We ran transition-state theory on rev-vdW-DF2//r2SCAN+rVV10 on the reaction O-H* + HfCp2Cl2 → O-Hf(C5H5)2Cl* + HCl (HfCp2Cl2 = dichlorobis(cyclopentadienyl)hafnium) on amorphous Ta<sub>2</sub>O<sub>5</sub> surface with an OH density of 4.7 nm⁻² (cell footprint 1.27 nm², gas pressure set to 10 Pa) (remark: this method missed its lab check on sticking probabilities; one patch of a glass that a learned potential made; the slab has a lower form; with estimated vibrations) and found that its activation energy for reaction out of the adsorbed state from the Arrhenius equation at 250 °C is 0.55 eV, its log10 of the rate constant from the adsorbed state in s⁻¹ at 250 °C is 6.1, its lg(k<sub>rev</sub>/s⁻¹), T = 250 °C is 10.8 and its decadic logarithm of the reaction probability per incident molecule at 250 °C is -1.0.
We ran transition-state theory on ωB97M-V//r2SCAN+rVV10 on the reaction O-H* + MoO2Cl2 → O-MoO2Cl* + HCl at a full inhibitor layer of hexamethyldisilazane (bound by SiMe3(NHSiMe3) + H* → SiC3H9* + SiC3H11N; 2.8 per nm²) on amorphous SiO2 with 4.1 OH per nm² (1.45 nm² cell, gas at 10 Pa) (remark: not checked against measurements; one patch of a glass that a learned potential made; the slab has a lower form; with estimated vibrations) and found that its activation energy for reaction out of the adsorbed state from the Arrhenius equation at 400 °C is 1.01 eV, its log10 of the rate constant from the adsorbed state in s⁻¹ at 400 °C is 3.8, its lg(k<sub>rev</sub>/s⁻¹), T = 400 °C is 7.4 and its decadic logarithm of the reaction probability per incident molecule at 400 °C is -10.2.
When the reaction Mo(cht)(CO)3 → Mo(cht)(CO)2* + CO* (Mo(cht)(CO)3 = tricarbonyl(cycloheptatriene)molybdenum) on pristine TiN(100) (cell footprint 1.16 nm², gas pressure set to 10 Pa) is calculated with transition-state theory on optB88-vdW//r2SCAN+rVV10 (remark: r2SCAN+rVV10 missed its lab check on sticking probabilities; the adsorbed molecule has a nearly broken bond), the activation energy for reaction out of the adsorbed state from the Arrhenius equation at 250 °C is 1.23 eV, the log10 of the rate constant from the adsorbed state in s⁻¹ at 250 °C is 0.4 and the log10(forward TOF / s⁻¹) at 250 °C, without the back reaction is 0.4.
When the reaction Mo(CO)6 → Mo(CO)5* + CO on NH<sub>2</sub>/NH-terminated amorphous Si<sub>3</sub>N<sub>4</sub> (4.3 NH<sub>2</sub>/nm², 4.3 NH/nm²) (cell footprint 1.16 nm², gas pressure set to 10 Pa) is calculated with transition-state theory on ωB97M-V//r2SCAN+rVV10 (remark: r2SCAN+rVV10 missed its lab check on sticking probabilities; its edge-sharing tetrahedra may be unusually reactive; one patch of a glass that a learned potential made; the slab has a lower form), the activation energy for reaction out of the adsorbed state from the Arrhenius equation at 250 °C is 1.16 eV, the log10 of the rate constant from the adsorbed state in s⁻¹ at 250 °C is 1.5, the lg(k<sub>rev</sub>/s⁻¹), T = 250 °C is 1.7 and the decadic logarithm of the reaction probability per incident molecule at 250 °C is -10.6.
We ran transition-state theory on optB88-vdW//r2SCAN+rVV10 on the reaction Ru(dmbd)(CO)3 → Ru(dmbd)(CO)2* + CO* (Ru(dmbd)(CO)3 = tricarbonyl(2,3-dimethylbutadiene)ruthenium) at a full inhibitor layer of butanethiol (bound by BuSH → C4H9S* + ½ H2; 5.7 per nm²) on clean (0001) facet of Ru (cell footprint 1.57 nm², gas pressure set to 10 Pa) (remark: not checked against measurements; from a constrained structure, not a true saddle; other bonds change too; the inhibitors move aside, over an unknown barrier; the top may be a constrained point on the way into the layer; with estimated vibrations) and found that its activation energy for reaction out of the adsorbed state from the Arrhenius equation at 250 °C is 4.02 eV, its log10 of the rate constant from the adsorbed state in s⁻¹ at 250 °C is -27.0 and its decadic logarithm of the reaction probability per incident molecule at 250 °C is -40.4.
We ran transition-state theory on rev-vdW-DF2//r2SCAN+rVV10 on the reaction C5H13O3Si* + H2 → C5H14O3Si + H* at a full inhibitor layer of trimethoxy(propyl)silane (bound by Si(nPr)(OMe)3 + H* → SiC5H13O2* + CH4O; 2.5 per nm²) on amorphous HfO2 with 6.7 OH per nm² (1.19 nm² cell, gas at 10 Pa) (remark: r2SCAN+rVV10 missed its lab check on layers' densities and losses; a higher saddle may lie on the way; an approximate top, which may be no true saddle; an unconfirmed saddle; one patch of a glass that a learned potential made; the reference surface relaxed to a lower form; the saddle may be that of another motion; with estimated vibrations) and found that its activation energy for reaction out of the adsorbed state from the Arrhenius equation at 250 °C is 1.67 eV, its log10 of the rate constant from the adsorbed state in s⁻¹ at 250 °C is -6.4, its lg(k<sub>rev</sub>/s⁻¹), T = 250 °C is 12.7 and its decadic logarithm of the reaction probability per incident molecule at 250 °C is -18.5.
When the reaction Ru(EtCp)2 → C14H17Ru* + H* (by C-H scission; Ru(EtCp)2 = bis(ethylcyclopentadienyl)ruthenium) at a full inhibitor layer of butylamine (bound by BuNH2 → C4H10N* + ½ H2; 6.1 per nm²), less one molecule per cell, on clean (111) facet of Cu (cell footprint 1.48 nm², gas pressure set to 10 Pa) is calculated with transition-state theory on r2SCAN+rVV10 (remark: not checked against measurements; an unconfirmed saddle; with estimated vibrations), the activation energy for reaction out of the adsorbed state from the Arrhenius equation at 250 °C is 2.00 eV, the log10 of the frequency factor for reaction of the adsorbed molecule in s⁻¹ at 250 °C is 13.9, the log10 of the rate constant from the adsorbed state in s⁻¹ at 250 °C is -5.4, the lg(k<sub>rev</sub>/s⁻¹), T = 250 °C is 8.4 and the decadic logarithm of the reaction probability per incident molecule at 250 °C is -17.6.
When the reaction C6H18NSi2* + H2O → SiMe3(NHSiMe3) + OH* at a full inhibitor layer of hexamethyldisilazane (bound by SiMe3(NHSiMe3) → Si2C6H18N* + ½ H2; 2.0 per nm²) on bare W(110) (1.48 nm² cell, gas at 10 Pa) is calculated with transition-state theory on optB88-vdW//r2SCAN+rVV10 (remark: r2SCAN+rVV10 missed its lab check on layers' densities and losses; a higher saddle may lie on the way; includes a rearrangement of the surface; some of the layer's molecules broke further as it was packed), the activation energy for reaction out of the adsorbed state from the Arrhenius equation at 250 °C is 0.61 eV and the log10 of the rate constant from the adsorbed state in s⁻¹ at 250 °C is 9.5.
We ran transition-state theory on ωB97M-V//r2SCAN+rVV10 on the reaction O-H* + Ru(tmm)(CO)3 → O-Ru(CO)3(tmm·H)* (Ru(tmm)(CO)3 = tricarbonyl(trimethylenemethane)ruthenium) at a full inhibitor layer of butanal (bound by butanal + H* → C4H9O*; 3.0 per nm²), less one molecule per cell, on hydroxylated ZrO<sub>2</sub>(-111) in the monoclinic phase, with 4.5 bridging OH/nm² (cell footprint 1.33 nm², gas pressure set to 10 Pa) (remark: not checked against measurements; from a constrained structure, not a true saddle; the true top may be higher; with estimated vibrations) and found that its activation energy for reaction out of the adsorbed state from the Arrhenius equation at 250 °C is 1.38 eV, its log10 of the rate constant from the adsorbed state in s⁻¹ at 250 °C is 0.7, its lg(k<sub>rev</sub>/s⁻¹), T = 250 °C is 4.1 and its log10(forward TOF / s⁻¹) at 250 °C, without the back reaction is -3.6.
When the reaction F* + HfCl4 → Cl* + HfFCl3 on amorphous Al<sub>2</sub>O<sub>3</sub> bearing 7.2 fluorine atoms per square nanometer (cell footprint 1.11 nm², gas pressure set to 10 Pa) is calculated with transition-state theory on rev-vdW-DF2//r2SCAN+rVV10 (remark: this method missed its lab check on sticking probabilities; a higher saddle may lie on the way; a lower path may exist; includes a rearrangement of the surface; one patch of a glass that a learned potential made; other bonds change too; the saddle may be that of another motion; the slab has a lower form; with estimated vibrations), the activation energy for reaction out of the adsorbed state from the Arrhenius equation at 250 °C is 0.67 eV and the log10 of the rate constant from the adsorbed state in s⁻¹ at 250 °C is 6.5.
We ran transition-state theory on HSE06-D3(BJ)//r2SCAN+rVV10 on the reaction [C4H9S]* + MoCl5 → Cl* + [C4H9S]MoCl4 at a full inhibitor layer of butanethiol (bound by BuSH + OH* → C4H9S* + H2O; 5.6 per nm²) on Cu<sub>2</sub>O(100) model of the Cu native oxide, with 5.6 bridging OH sites per nm² (cell footprint 1.43 nm², gas pressure set to 10 Pa) (remark: not checked against measurements; a higher saddle may lie on the way; a surface atom is drawn up, over an unknown barrier; from a constrained structure, not a true saddle; includes a rearrangement of the surface; its electronic state is in doubt; the adsorbed precursor is ionized, so this holds only at about one per cell; the top may be a constrained point on the way into the layer; with estimated vibrations) and found that its activation energy for reaction out of the adsorbed state from the Arrhenius equation at 400 °C is 2.33 eV and its log10 of the rate constant from the adsorbed state in s⁻¹ at 400 °C is -4.6.
We ran transition-state theory on HSE06-D3(BJ)//r2SCAN+rVV10 on the reaction O-H* + HfCp(OMe)3 → O-Hf(C5H5)(OMe)2* + MeOH (HfCp(OMe)3 = (cyclopentadienyl)trimethoxohafnium) on OH-covered wurtzite CoO(0001) (5.7 bridging OH/nm²) as a model for the native oxide on Co (cell footprint 1.40 nm², gas pressure set to 10 Pa) (remark: r2SCAN+rVV10 missed its lab check on sticking probabilities; includes a rearrangement of the surface) and found that its activation energy for reaction out of the adsorbed state from the Arrhenius equation at 250 °C is 0.23 eV and its log10 of the rate constant from the adsorbed state in s⁻¹ at 250 °C is 12.2.
We ran transition-state theory on optB88-vdW//r2SCAN+rVV10 on the reaction O-H* + Hf(NMe2)4 → O-Hf(NMe2)3* + HNMe2 (Hf(NMe2)4 = tetrakis(dimethylamido)hafnium) at a full inhibitor layer of aniline (bound by aniline + OH* → C6H6N* + H2O; 2.7 per nm²) on amorphous TiO<sub>2</sub> surface with an OH density of 4.1 nm⁻² (cell footprint 1.46 nm², gas pressure set to 10 Pa) (remark: not checked against measurements; one patch of a glass that a learned potential made; with estimated vibrations) and found that its activation energy for reaction out of the adsorbed state from the Arrhenius equation at 250 °C is 1.06 eV, its log10 of the rate constant from the adsorbed state in s⁻¹ at 250 °C is 2.9 and its decadic logarithm of the reaction probability per incident molecule at 250 °C is 0.0.
We ran transition-state theory on HSE06-D3(BJ)//r2SCAN+rVV10 on the reaction O-H* + Hf(NMe2)4 → O-Hf(NMe2)3* + HNMe2 (Hf(NMe2)4 = tetrakis(dimethylamido)hafnium) at a full inhibitor layer of (dimethylamino)trimethylsilane (bound by SiMe3(NMe2) + H* → SiC3H9* + C2H7N; 3.4 per nm²), less one molecule per cell, on amorphous InGaZnO<sub>4</sub> surface with an OH density of 6.9 nm⁻² (cell footprint 1.16 nm², gas pressure set to 10 Pa) (remark: not checked against measurements; one patch of a glass that a learned potential made; the slab has a lower form; with estimated vibrations) and found that its activation energy for reaction out of the adsorbed state from the Arrhenius equation at 250 °C is 1.12 eV, its log10 of the rate constant from the adsorbed state in s⁻¹ at 250 °C is -2.1, its lg(k<sub>rev</sub>/s⁻¹), T = 250 °C is 7.2 and its decadic logarithm of the reaction probability per incident molecule at 250 °C is -13.8.